According to r2SCAN+rVV10, RbMgAlSb2 [C2/m] has an energy offset between the first and second valence bands of 0.01 eV.
According to r²SCAN, monoclinic Li₄SeO₅ [C2/c] has an energy offset between the first and second valence bands of 0.05 eV.
At the r2SCAN+rVV10 level, orthorhombic ErTmAg₂Te₄ [Cmm2] shows an energy offset between the first and second valence bands of 0.16 eV.
According to r²SCAN, orthorhombic AgSc(SeO₃)₂ [Pnma] has an energy offset between the first and second valence bands of 0.00 eV.
According to r²SCAN, rhombohedral ordered Sr₀.₂₅Ca₀.₇₅CO₃ [R32] has an energy offset between the first and second valence bands of 0.14 eV.
At the r²SCAN level, orthorhombic YPS [Pnma] shows an energy offset between the first and second valence bands of 0.00 eV.
At the r2SCAN+rVV10 level, tetragonal Fr₃Ca₂Cl₇ [I4/mmm] shows an energy offset between the first and second valence bands of 0.00 eV.
At the r2SCAN+rVV10 level, orthorhombic Ca₂SnSe₄ [Pnma] shows an energy offset between the first and second valence bands of 0.00 eV.